Within PBEsol + Boltzmann transport with a constant mean free path, CaSb2 (calcium diantimonide) (P21/m, #11) (structure optimized with r2SCAN, axes chosen so that c > a > b) (remark: the same calculation in r2SCAN missed its lab check; without dispersion, so weakly bound layers or chains may lie too far apart; so anisotropic that a polycrystal's value can lie far from the mean) is found to have an apparent carrier density from the size of the mean Hall coefficient at 295 K of 0.727 ×10²² cm⁻³ and a Hall mobility at 295 K per nm of mean free path of 1.73 cm²/(V s).
Within r²SCAN-D4/SMD//B3LYP-D4 with no outer waters, the aqueous conversion of [Ta(O2)(OH)3(H2O)2] (distorted pentagonal bipyramidal, singlet, ligand bound by 2 O) to [Ta(O2)(OH)3(H2O)] (octahedral, singlet, ligand bound by 2 O) (balanced by liquid water; ligand, in any protonation state: peroxide) (remark: not checked against measurements) is found to have a standard Gibbs energy change at 25 °C of 12.1 kJ/mol.
Within HISS, interstitial O near the interface of amorphous Al2O3 on amorphous InGaZn4O7 (5.4 Å into the amorphous Al2O3 from interface 2, bonded to 1 O at charge +2, bonded to 4 Al at charge -2, Fermi level at the VBM of amorphous InGaZn4O7, against O2 molecules) (remark: one site in one model; its depth differs with its charge; not checked against measurements) is found to have a formation energy (charge -1) of 4.20 eV.
The reaction ethanedithiol → C2H5S2* + H* (by S-H scission; ethanedithiol = 1,2-ethanedithiol) on amorphous HfO2 with 6.7×10¹⁴ OH/cm² (1.19 nm² surface unit cell, gas-phase pressure of 10 Pa) was studied in transition-state theory on rev-vdW-DF2//r²SCAN+rVV10 (remark: this method missed its lab check on sticking probabilities; one patch of a glass that a learned potential made; the product can fall back, so it assumes a further step that takes 1 s; with estimated vibrations), where its log10 of the net rate per site in s⁻¹, ignoring competing reactions (150 °C) equals -4.9, its log10 of the net rate per site in s⁻¹, ignoring competing reactions (250 °C) equals -6.6, its log10 of the net rate per site in s⁻¹, ignoring competing reactions (350 °C) equals -7.7 and its log10 of the net rate per site in s⁻¹, ignoring competing reactions (450 °C) equals -8.5.
TaRhP (Pnma) (r2SCAN structure, axes b < a < c) was studied in r²SCAN + Boltzmann transport with a constant relaxation time (remark: this method missed its lab check on Hall coefficients for a constant mean free path), where its ordinary weak-field Hall coefficient at 295 K (negative if electron-like) (field along a) equals -0.759 ×10⁻¹⁰ m³/C, its ordinary weak-field Hall coefficient at 295 K (negative if electron-like) (field along b) equals -3.75 ×10⁻¹⁰ m³/C, its ordinary weak-field Hall coefficient at 295 K (negative if electron-like) (field along c) equals -0.513 ×10⁻¹⁰ m³/C and its ordinary weak-field Hall coefficient at 295 K (negative if electron-like) (averaged over directions) equals -1.67 ×10⁻¹⁰ m³/C.
the chlorine-on-oxygen substitutional defect in InGaZnO4 (amorphous, low density, 4.75 g/cm³) (O site originally coordinated by Ga (1.81 Å) and two In (2.05, 2.21 Å), E_F at the CBM, referenced to ½Cl2 and ½O2) was studied in DD-PBE0 (remark: a learned potential made the glass; not checked against measurements; one site in one model; may include the glass's own relaxation; the ion has left its site, so it's more like an interstitial near a neutral vacancy), where its formation energy (charge -1) equals 0.62 eV.
Within rev-vdW-DF2, an ordered monolayer of the phosphonic acid C12H24F3O3P (R-PO(OH)2 → RPO3H* + ½ H2, R = 12,12,12-trifluorododecyl) on bare Mo(110) (4.09 molecules per nm², 2 per cell) (remark: this kind of calculation missed its lab check; such changes were mostly too negative) is found to have a change in work function on coating of -0.50 eV.
Within r²SCAN+rVV10, Ca-substituted perovskite BaZrO3 (4 Ca on Ba sites per 8 formula units) (one quasi-random cell, stress-free, space group Pm) (remark: not checked against measurements) is found to have a largest displacement of O from its ideal site of 0.57 Å.
Within r²SCAN-D4/SMD//B3LYP-D4, the aqueous oxidation of the Si-Si bond of SiF-Si at a corner of a ten-atom cage cut from silicon and capped with H, as on a (111) face (a cluster model of silicon) by H2O2 (extra explicit H2O: 3, etchant: 1 mol/L, reaction type: multistep oxidation) (remark: this method missed its lab check) is found to have a Gibbs energy of the reactant complex relative to the separated reactants (25 °C) of 28.6 kJ/mol, a Gibbs energy of the intermediate relative to the separated reactants (adduct, 25 °C) of 54.1 kJ/mol, a Gibbs energy of the second transition state relative to the separated reactants (Si-O forms, Si-Si breaks, O-O breaks and 2 H transfers, 25 °C) of 42.9 kJ/mol and a Gibbs energy of the product complex relative to the separated reactants (25 °C) of -465.5 kJ/mol.
The band of the N-H stretch of hydrogen-bonded NH bonded to three Al (one mode per cell) at the reacting site after the step N-H* + HfCl4 → N-HfCl3* + HCl on AlN(10-10) with NH2 and H coadsorbed one per site on all first-layer Al and N atoms respectively (cell area 0.9 nm²) was studied in PBEsol (remark: not checked against measurements; the product may have lower forms; rough, from few k-points), where its infrared intensity (per cell, summed over both in-plane directions) equals 590 km/mol.
Within HSE06, Al_Ce in ceria (CeO2) (Fm-3m, #225) (remark: not checked against measurements) is found to have a highest stable charge of 3 e and a lowest stable charge of -1 e.
A Zn atom (bonded to 4 O; 2.48 Å from the defect) at interstitial H (charge -1; as a hydroxyl; nearest metals Zn at 2.4 Å, Zn at 2.5 Å, In at 2.6 Å, In at 2.8 Å and In at 3.0 Å) in amorphous In-Ga-Zn-O (In:Ga:Zn = 2:1:1) was studied in LAK on r²SCAN geometries (remark: such values missed their lab check; a learned potential made the glass; metals trap two of the electrons, and in HSE06 such forms are almost never as stable as charge +1; the sign means little, as η is near 1), where its quadrupole coupling C_Q of ⁶⁷Zn equals -15.6 MHz.
Hg_Si in beta-silicon nitride (P63/m, #176) (charge -2, atom: N with 2 Si at 1.63 to 1.64 Å and 1 Hg at 2.09 Å, 2.1 Å from the defect) was studied in r²SCAN ΔSCF (remark: such values missed their lab check), where its core-level N 1s binding-energy shift (relative to the same site in the perfect crystal) equals -2.55 eV, its core-level N 1s binding-energy shift (relative to the mean over N's sites in the perfect crystal) equals -2.44 eV, its initial-state part of the N 1s shift (relative to the same site in the perfect crystal) equals -2.24 eV and its final-state (screening) part of the N 1s shift (relative to the same site in the perfect crystal) equals -0.31 eV.
the gas-phase dissociative ionization e⁻ + Rh(acac)2 → Rh(acac) + acac⁺ (rearranged) + 2 e⁻ (acac: acetylacetonato) was studied in r²SCAN-D4//ωB97X-D3(BJ) (remark: not checked against measurements; a ground state's spin is unsure), where its thermochemical threshold energy at 0 K equals 12.66 eV.
Within r²SCAN+rVV10 on r²SCAN geometries, an extra Cu atom in silicon-rich hydrogenated amorphous silicon nitride (SiN:H) with 13% H (Fermi level at mid-gap) (remark: not checked against measurements; the glass is a bond-switching model) is found to have a most stable charge state of 1 e.
Within PBEsol, RP-phase Sr2SnO4 (cell and ions fully relaxed at 0 GPa, P42/ncm, Ruddlesden-Popper prototype axes ordered a ≤ b) (remark: not checked against measurements) is found to have a mean bond angle at the anions that join octahedra of 169.7 degrees.